Calculations on monoclinic Cd4S2SeTe (No. 6) with PBEsol yield a volume of 27.8 Å³/atom.
Calculations on Zn2SeS (P-4m2) with r2SCAN yield a volume of 21.1 Å³/atom.